Within LAK on r²SCAN geometries, a Ga atom (neighbours O at 1.82, 1.83, 1.87 and 1.88 Å; nearest metal Ga at 2.91 Å; 4.63 Å from the defect) at an O vacancy (charge +1; the missing O was bonded to 3 Ga; nearest metals Ga at 1.9 Å, Ga at 1.9 Å, Ga at 2.1 Å, Ga at 3.5 Å and Ga at 3.6 Å) in a-InGaZnO (In:Ga:Zn = 1:3:2) (remark: a learned potential made the glass; this form is never the stable one in HSE06) is found to have a s-projected atomic spin population (PAW sphere) of 0.003 electrons, a p-orbital spin population in the atom's PAW sphere of 0.002 electrons and a nd↑ − nd↓ in the atom's PAW sphere of 0.001 electrons. An O atom (neighbours In at 2.04 Å (which has 4 O), In at 2.20 Å (5 O), In at 2.36 Å (5 O), In at 2.47 Å (6 O); 2.14 Å from the defect) at an O vacancy (charge +1; the missing O was bonded to 2 In and 1 Ga; nearest metals In at 1.7 Å, Ga at 2.0 Å, In at 2.3 Å, In at 3.0 Å and In at 3.4 Å) in amorphous In-Ga-Zn oxide (In:Ga:Zn = 3:1:1) was studied in DFT (r2SCAN) (remark: a learned potential made the glass; it may ionize in a larger cell; this form is never the stable one in HSE06), where its s-projected atomic spin population (PAW sphere) equals 0.007 electrons and its p-orbital spin population in the atom's PAW sphere equals 0.043 electrons.